Simulation summary

negatively charged NV defect in cubic SiC with two germanium atoms in cap positions, a strain of (0%, +0.6%, 0%) and isotopic abundances of 2.955% carbon-13 and 0.5% silicon-29 by r2SCAN hyperfine tensors -> nuclear memory count per defect centre 0.461